Computed values

## ordered In$_{0.6}$Al$_{0.4}$P$_{0.2}$As$_{0.8}$ [Imm2]
hybrid DFT (HSE06) results
E$_{form}$: -0.45 eV/atom

## Cu$_2$Pb$_3$SrO$_6$ [C2]
DFT (r2SCAN) results
E$_{form}$: -1.28 eV/atom

## ZrV2Ru3 [P4/mmm]
hybrid DFT (HSE06) results
remark: doubtful: it includes the strain energy of another functional's geometry
E$_{form}$: -0.51 eV/atom

## NiPt$_4$Fe$_4$ [I4/mmm]
DFT (PBEsol) results
E$_{form}$: -0.11 eV/atom